formula	space group	method	result	expt.
monoclinic Co₃Se₄	-	r2SCAN	ΔHf -0.30 eV atom⁻¹	Co0.75Se (alloy, γ): formation enthalpy = -71.4 kJ/mol (873 K result recalculated to 298 K with estimated heat capacity, isopiestic vapour pressure)
ordered RuAs₀.₅P₁.₅	#6	r2SCAN	G-modulus 142 GPa; Young modulus 341 GPa	-
TiTaMoO6	P-31m	r²SCAN+U	ΔHf -2.82 eV atom⁻¹	-
MgCuAs	#63	r2SCAN	ΔHf -0.37 eV atom⁻¹	-